{"compound": "α-cristobalite SiO2(101) surface with 4.9 single silanol groups per nm²", "system": "band of the rock of CH3 bonded to N (the 3rd highest in wavenumber of 3 such; 4 modes per cell) at the reacting site after the step O-H* + HfCp(NMe2)3 → O-Hf(C5H5)(NMe2)2* + HNMe2, A_cell = 1.6 nm²", "method": "r²SCAN+rVV10", "remark": "the product may have lower forms", "contrib. of named motion to band [%]": 64}